Calculations on a shorted capacitor of polar (Pca21) Hf0.5Zr0.5O2 (001) between Mo(110) electrodes (8 cation planes thick, ordered alloy, bcc Mo strained to fit the film, abrupt single-domain model, polarization counted from cubic fluorite, with 1/2 F added for each outermost cation at its top interface, polarized away from the top interface, at the interface that the polarization points toward) with r²SCAN+rVV10 (remark: not checked against measurements) yield an interfacial Zr–Mo contact density (Zr in the film, Mo in the electrode) of 13.9 per nm², a length of the shortest contact between zirconium in the film and molybdenum in the electrode of 2.80 Å and an interatomic distance averaged over Zr(film)···Mo(electrode) contacts of 3.19 Å.